Calculated properties

Crystal	Space group	Theory	Remark	ΔH_f [eV per atom]
cesium calcium selenide Cs₂CaSe₂	No. 72	OFR2	doubtful: it includes the strain energy of another functional's geometry	-1.5
strontium lanthanum aluminum germanide Sr₂LaAl₂Ge₄	No. 12	r2SCAN	-	-0.6
Cr₂Te₂BrI	No. 25	r2SCAN+D3(BJ)	-	-0.8
NaBC	P63/mmc	r2SCAN+D3(BJ)-ATM	-	-0.2